Computed values

Formula & Symmetry & Case & Functional & Remark & Result \\
\hline
N2 Ta1 Ti1 & I4$_{1}$/amd & F at a vacancy trap on the Ta sublattice, F next to 6 N and 2 Ta and 1 Ti, one Ti atom moved from its own site to a site of Ta, including the vacancy's formation, F taken from HF with release of H2, removed Ta referred to the pure element & r²SCAN & not checked against measurements; the real crystal is probably full of vacancies, unlike this ideal one & solution energy E$_{sol}$ excluding zero-point energy 1.63 eV; E$_{sol}$ (with ZPE) 1.59 eV \\
Al1 Ir1 & Pm-3m & substitutional Ru impurity at the Al site & optB86b-vdW on r2SCAN geometries & not checked against measurements & heat of solution of ruthenium (references: bulk Ru and bulk Al) 3.61 eV \\
molybdenum monocarbide & P-6m2 & substitutional Pt impurity at the Mo site, rich limits set by the pure elements or spontaneous vacancies, ignoring other compounds & RPBE on r2SCAN geometries & not checked against measurements & Pt impurity formation energy in the Mo-rich limit, referenced to bulk Pt 2.75 eV; Pt impurity formation energy in the C-rich limit, referenced to bulk Pt 2.38 eV \\
AuAl2 & Fm-3m & Re on Au's site & r²SCAN & not checked against measurements & heat of solution of rhenium (references: bulk Re and bulk Au) 2.17 eV \\
nickel monosilicide & Pnma & substitutional vanadium impurity at the Ni site, rich limits set by the pure elements or spontaneous vacancies, ignoring other compounds & r²SCAN & not checked against measurements & V impurity formation energy in the Ni-rich limit, referenced to bulk V 1.19 eV; V impurity formation energy in the Si-rich limit, referenced to bulk V 0.24 eV \\
amorphous ZrSiO4 & - & one triplet O2 molecule, at one cell's lowest site, centred 2.66 Å from the nearest atom of the undisturbed glass, closest contact O to O 2.78 Å & PBE0-D3(BJ) on r2SCAN+rVV10 geometries & not checked against measurements; a learned potential made the glass; bonds of the glass change; the search can miss sites where the gas takes an electron or reacts & incorporation energy relative to the isolated gas species (negative if bound) 0.06 eV \\
NbC & Fm-3m & Sn on C's site & optB86b-vdW on r2SCAN geometries & not checked against measurements & defect formation energy of dissolved Sn, carbon chemical potential from diamond, Sn from its bulk 7.10 eV \\
niobium mononitride & P-6m2 & substitutional Bi impurity at the Nb site, rich limits set by the pure elements or spontaneous vacancies, ignoring other compounds & r²SCAN & not checked against measurements & Bi impurity formation energy in the Nb-rich limit, referenced to bulk Bi 6.96 eV; Bi impurity formation energy in the N-rich limit, referenced to bulk Bi 4.30 eV \\